At the MACE-MPA-0 (machine-learned potential) level, niobium vanadium carbide (NbVC) (P3m1) shows an elastic constant C44 of 44.11 GPa, a Poisson's ratio (Hill average) of 0.364, a longitudinal speed of sound in a polycrystal of 6.824 km/s, a transverse speed of sound in a polycrystal of 3.156 km/s and an elastic Debye temperature of 455.0 K. At the MACE-MPA-0 (machine-learned potential) level, barium lanthanum titanium oxide (Ba2LaTi3O8) (P4/mmm) shows an elastic constant C44 of 71.22 GPa, a Poisson's ratio (Hill average) of 0.275, a longitudinal speed of sound in a polycrystal of 6.339 km/s, a transverse speed of sound in a polycrystal of 3.530 km/s and an elastic Debye temperature of 489.5 K.